Computed values

With r2SCAN+rVV10, we obtain for Cl-covered Ru(10-10) at a coverage of 8.7 Cl atoms/nm², starting from the clean surface (surface unit cell of 0.92 nm²) (remark: r2SCAN+rVV10's magnetism here may be an artefact) a number of broken back bonds in the cell of 0.

Calculations on O adsorbed at 8.8 per nm² on H-terminated Ge(110) (one H on each top Ge) (surface unit cell of 1.36 nm²) with r2SCAN+rVV10 yield a number of broken back bonds in the cell of 0.

Calculations on cubic-phase TaN (100) surface, bare before adsorption, with 15.6 × 10¹⁴ H atoms/cm² adsorbed (surface unit cell of 0.77 nm²) with r2SCAN+rVV10 (remark: a rebuilt layer, which a real surface needn't reach; r2SCAN+rVV10's magnetism here may be an artefact; the slab may be too thin; the starting surface has a lower form) yield a number of broken back bonds in the cell of 17.

Calculations on α-quartz SiO2(0001), geminal silanol coverage 9.7 nm⁻², after Cl replacement of 9.7 nm⁻² OH (surface unit cell of 1.44 nm²) with r2SCAN+rVV10 (remark: a rebuilt layer, which a real surface needn't reach) yield a number of broken back bonds in the cell of 2.

With r2SCAN+rVV10, we obtain for initially bare ZrN(100), after adsorbing 9.5 I per nm² (0.84 nm² cell) a number of broken back bonds in the cell of 0.

Calculations on Cl-covered Au(100) at a coverage of 5.9 Cl atoms/nm², starting from the clean surface (surface unit cell of 1.34 nm²) with r2SCAN+rVV10 yield a number of broken back bonds in the cell of 0.

With r2SCAN+rVV10, we obtain for initially bare Si0.5Ge0.5(100), with buckled dimers (p(2×2)), after adsorbing 9.8 Br per nm² (1.23 nm² cell) (remark: a rebuilt layer, which a real surface needn't reach; one random arrangement of the alloy) a number of broken back bonds in the cell of 12.

Calculations on fluorinated monoclinic ZrO2(001), with 7.5 bridging F per nm², after replacing 1.9 O per nm² by 2 F each (surface unit cell of 1.07 nm²) with r2SCAN+rVV10 (remark: a rebuilt layer, which a real surface needn't reach) yield a number of broken back bonds in the cell of 2.

Calculations on Cl/CoSi2(111) (Si-Co-Si trilayer termination) at 3.6 Cl nm⁻², from the clean surface (surface unit cell of 1.10 nm²) with r2SCAN+rVV10 yield a number of broken back bonds in the cell of 0.

Calculations on Br-covered Ir(100) at a coverage of 13.6 Br atoms/nm², starting from the clean surface (surface unit cell of 1.18 nm²) with r2SCAN+rVV10 (remark: a rebuilt layer, which a real surface needn't reach) yield a number of broken back bonds in the cell of 16.

Calculations on initially bare diamond(100), with symmetric dimers (2×1), after adsorbing 1.0 HF per nm² (surface unit cell of 1.01 nm²) with r2SCAN+rVV10 (remark: r2SCAN+rVV10's magnetism here may be an artefact) yield a number of broken back bonds in the cell of 0.

Calculations on initially clean NbN(100) with 7.7 nm⁻² N exchanged for O (surface unit cell of 0.78 nm²) with r2SCAN+rVV10 (remark: a rebuilt layer, which a real surface needn't reach) yield a number of broken back bonds in the cell of 2.

Calculations on initially bare 4H-SiC(11-20), after adsorbing 0.9 S per nm² (1.07 nm² cell) with r2SCAN+rVV10 yield a number of broken back bonds in the cell of 0.

Calculations on the originally adsorbate-free (001) facet of anatase TiO2 after an uptake of 10.9 HBr per nm² (surface unit cell of 1.28 nm²) with r2SCAN+rVV10 (remark: a lower structure may exist; a rebuilt layer, which a real surface needn't reach; the starting surface has a lower form) yield a number of broken back bonds in the cell of 13.

Calculations on initially clean GaAs(110) with 2.2 adsorbed HBr molecules per nm² (surface unit cell of 1.35 nm²) with r2SCAN+rVV10 yield a number of broken back bonds in the cell of 0.